First-principles data

Q: What does r2SCAN + T-matrix and Boltzmann transport give for a substitutional Pd dopant in germanium (uncharged defects, concentration 1×10^20 cm^-3) (remark: this method missed its lab check; the change in the bonds probably reaches beyond the atoms calculated; rough, as its electronic state depends on the k-points; rough, as an atom is too loosely held to be harmonic; rough, as its distortion may be an artifact of one k-point)?
A: The lattice thermal conductivity κ_L at 200 K is 21.6 W/(m K), the lattice thermal conductivity κ_L at 400 K is 15.4 W/(m K) and the lattice thermal conductivity κ_L at 600 K is 11.9 W/(m K).

Task: estimate the r2SCAN with HSE06 band edges result for Ti on Al's site in zinc-blende AlP (F-43m) (with the pure elements as reservoirs) (remark: not checked against measurements).
Answer: formation energy with the Fermi level at midgap 0.70 eV and thermodynamically stable charge state at E_F = E_VBM + E_g/2 1 e